Simulation summary

[r2SCAN+rVV10//rev-vdW-DF2] elementary step Ni(CO)4* → Ni(CO)3* + CO* over the Ni/Si termination of NiSi(111) after deposition of 7.8 Ni atoms per nm², in-plane cell area 1.16 nm² (remark: the same calculation in rev-vdW-DF2 missed its lab check on clean surfaces' barriers; the saddle is mainly another motion than the bond's breaking): energy of the transition state relative to the gas-phase reactant = -3.13 eV
[rev-vdW-DF2] Si2H6* → 2 SiH3* on Si-terminated Mo3Si(110) with 17.7 nm⁻² of preadsorbed F, in-plane cell area 1.35 nm² (remark: not checked against measurements; the surface itself rearranges; it may split as it lands; the layer rearranges into a higher form than its reference, and a lower one may exist): reaction energy (each species adsorbed separately) = 3.04 eV
[rev-vdW-DF2//r2SCAN+rVV10] Ge(111):H (1 H per top Ge), etch step (*Ge)SiH(OH)2 → *GeH + Si(OH)2(g) (Si(OH)2 leaving), simulation cell of 1.25 nm² (remark: not checked against measurements): reaction energy (to the adsorbed products, before desorption) = 1.45 eV
[r2SCAN+rVV10] ScF3 (bulk) (Pm-3m), etch reaction ScF3(s) + PEt3(g) → ScF3(PEt3)(g): overall reaction energy per atom removed = 2.27 eV
[HISS] Sn on Zn's site with added H near the interface of amorphous Al2O3 on ZnO(11-20), 2.3 Å into the ZnO from interface 1 (remark: one site in one model; a metastable level in HSE06; the same calculation in HSE06 missed its lab check): transition level above valence band of ZnO (+2/+1) = 2.17 eV
[RPBE ΔSCF on r2SCAN+rVV10 geometries] bare θ-TaN(0001), ending in Ta, surface Ta atom (bonded to 3 N, and to 2 O and C of the adsorbate; 0.1 Å above the adsorbate-free surface's top heavy atom) beside reacted HCOOH (split into CH2O (on Ta) and O (on Ta)), surface concentration Γ = 1.12 nm⁻² (remark: its lab check passed, but had no case like this; the surface is metastable, as it has a lower form; other products may be lower): core-level Ta 4f7/2 binding-energy shift (relative to the substrate's own line) = -0.14 eV
[HSE06 on r2SCAN+rVV10 geometries] a free-standing (112) film of 7 cation layers cut from tetragonal (P42/nmc) Hf0.5Zr0.5O2, indexed on a 3.6 × 3.6 × 5.2 Å cell, Hf and Zr in alternate planes, bare (remark: this method missed its lab check; it may have no barrier to the lower form; only metastable; the k-mesh can miss a band edge): ionisation energy (from the bulk band edge, face with the higher vacuum level) = 7.94 eV, ionisation energy (from the bulk band edge, face with the lower vacuum level) = 7.80 eV
[r2SCAN+rVV10] HfSe2 monolayer supported on a polar α-In2Se3-like In2Te3 monolayer, 2×2 on √3×√3 cells, rotated by 30°, the polar layer strained to fit (remark: not checked against measurements): biaxial strain of the α-In2Se3-type In2Te3 layer = 0.09 %, magnitude of the electrostatic potential step across a lone α-In2Se3-type In2Te3 layer on this lattice = 1.004 V, biaxial strain of the HfSe2 layer = 0.00 %
[r2SCAN+rVV10] 2H-MoTe2 (P63/mmc), Ir on Mo's site (remark: this charge state isn't settled): Bader charge of the Ir atom (defect charge +2) = -0.49 e, Bader charge of the Ir atom (defect charge -1) = -0.49 e
[r2SCAN+rVV10] unsupported (-111) nanosheet comprising 6 cationic layers of m-ZrO2 (P21/c), 1 Zr of the second cation layer replaced by Sr, with 1 O vacancy, per 44 Å² cell, no adsorbates (remark: not checked against measurements; includes a move of the O vacancy to the surface; the k-mesh can miss a band edge): electron affinity (face near the dopants) = 2.47 eV
[LDA] polar Pca2₁ HfO2 with cation-site fractions of 9.38% Y and 9.38% V, 0 GPa, Hf26Y3V3O64 quasirandom supercell, single configuration, single domain, 1-axis on the long axis, 3-axis on the polarization vector as defined from cubic fluorite (remark: not checked against measurements): piezoelectric constant d33,f of a clamped film (along c) = -4.35 pm/V
[ωB97X-D3(BJ)] transition state for the gas-phase protolysis reaction SnClI3 + HI → SnI4 + HCl, reaction path with spin multiplicity 1: H-Cl distance (forming bond) = 1.53 Å, H-Cl Mayer bond order (forming bond) = 0.47
[r2SCAN+rVV10 on rev-vdW-DF2 geometries] bare Pt(111), ordered monolayer of the phosphonic acid C4H11O3P (R-PO(OH)2 → RPO3* + H2, R = butyl), 3.75 molecules per nm², 1 per cell (remark: not checked against measurements): reaction energy per molecule (from the uncoated surface and the gas, negative if favourable) = -0.28 eV, work function of the uncoated surface = 5.85 eV
[HSE06 on r2SCAN geometries] lead selenide (Fm-3m), (100) cleavage, both surfaces Pb–Se terminated, initial interplanar distance 3.09 Å at the cleavage plane (remark: not checked against measurements): relaxed work of separation (both faces together, in the 1×1 cell) = 0.399 J/m²
[r2SCAN+rVV10] otherwise H-covered Si(110), band of the bend of SiH bonded to three Si (4 modes per cell) beside the reacting site before the step AsH3(g) → AsH2* + H* (at two bonded surface atoms (bare Ge and bare Ge)), 1.3 nm² cell (remark: not checked against measurements): infrared intensity (per cell, field normal to the surface) = 1.8 km/mol
[r2SCAN+rVV10] freestanding Hf0.5Zr0.5O2 membrane with (101) faces and 6 cation layers, derived from the tetragonal P42/nmc polymorph, indexed on a 3.6 × 3.6 × 5.2 Å cell, Hf and Zr in alternate planes, bare, doped with 1 Ce for Hf per 45 Å² cell, dopants in the outermost cation layer (remark: not checked against measurements): mean change on doping in the bond vectors of cation layer 1 (counted from the face near the dopants) = 0.19 Å, mean change on doping in the bond vectors of cation layer 2 (counted from the face near the dopants) = 0.04 Å, mean change on doping in the bond vectors of cation layer 3 (counted from the face near the dopants) = 0.01 Å, mean change on doping in the bond vectors of cation layer 4 (counted from the face near the dopants) = 0.00 Å, mean change on doping in the bond vectors of cation layer 5 (counted from the face near the dopants) = 0.00 Å, mean change on doping in the bond vectors of cation layer 6 (counted from the face near the dopants) = 0.01 Å
[rev-vdW-DF2 with HSE06 band edges] zincblende zinc sulfide (F-43m), zinc-site erbium (Er_Zn), Δμi = 0 for all elements, relative to the elemental phases (remark: the guest's 4f shell is frozen; not checked against measurements): formation energy with Fermi level in mid gap = -1.48 eV, most stable charge with Fermi level in mid gap = 1 e
[ωB97X-D3(BJ)] the reactant complex of the gas-phase protolysis Nb((CH3)3CN)(N(CH3)2)3 + (CH3)2NNH2 → Nb(CH3N(CH3)NH)((CH3)3CN)(N(CH3)2)2 + HN(CH3)2, singlet: Nb-N distance (bond that the reaction breaks) = 2.05 Å, Nb-N Mayer bond order (bond that the reaction breaks) = 0.76, H-N distance (bond that the reaction breaks) = 1.02 Å, H-N Mayer bond order (bond that the reaction breaks) = 0.97, Nb-N distance (bond that the reaction forms) = 2.51 Å, Nb-N Mayer bond order (bond that the reaction forms) = 0.31
[r2SCAN+rVV10//rev-vdW-DF2] NO on the Hf/N-terminated (100) surface of HfN (remark: the same calculation in rev-vdW-DF2 missed its lab check): adsorption energy (negative if bound) = -3.33 eV, formation energy (against NH3(g), H2O(g) and H2(g)) = 1.13 eV
[r²SCAN] trinickel aluminide (Pm-3m), V_Al–S complex, sulfur with 12 Ni in its first coordination shell (remark: run without spin, though r2SCAN would give the crystal moments): shortest S-Ni distance = 2.24 Å, distance of S from the nearest ideal Al site (a vacated one) = 0.42 Å
[LAK on r2SCAN geometries] In-Zn-O in the amorphous phase (In:Zn at. ratio 1:3), O atom (bonded to 1 In and 3 Zn; 3.81 Å from the defect) at an O vacancy holding two H (charge +2; as one H on metal and a hydroxyl; the missing O was bonded to 3 In and 1 Zn; nearest metals Zn at 1.7 Å, In at 2.0 Å, In at 2.6 Å, In at 3.0 Å and In at 3.6 Å) (remark: such values missed their lab check; a learned potential made the glass; the sign means little, as η is near 1): quadrupole coupling C_Q of ¹⁷O = -1.49 MHz
[PBE0-D4//rev-vdW-DF2] gaseous PbC9H25NOSi2 in the saturated vapor over solid Pb2(hmds)2(OiPr)2, molecular crystal, space group P-1, 1 formula unit per primitive cell (remark: the same calculation in rev-vdW-DF2 missed its lab check on differences between like compounds; melting and decomposition are ignored; this method overstates metal-organics' vapor pressures, on average over tenfold): mole fraction (at the temperature where the vapor pressure is 1 Torr) = 0.0023
[r2SCAN on r2SCAN+rVV10 geometries] bare TiN(100), F atom (bonded to Ti of the surface) of reacted CF (split into C (on N and Ti) and F (on Ti)), coverage 0.86 per nm² (remark: other products may be lower): Bader charge of F (ground state) = -0.69 e, Bader charge of F (with the core hole, counting its charge) = 0.00 e, adsorbate's gain of Bader electrons with the core hole (which overstates the charge transfer) = 0.36
[r2SCAN + one-dimensional multiphonon theory with HSE06 coupling] beta-silicon nitride, pair made of silicon-site magnesium and silicon-site titanium (Mg_Si–Ti_Si), net magnetization 0 μB (q = -2), 1 μB (q = -3) (remark: the pair isn't bound at some charges; the repulsion is overstated; such values missed their lab check badly, and real capture can be far faster): direct multiphonon capture cross-section at 300 K (electron capture at charge -2) = 9.1e-20 cm²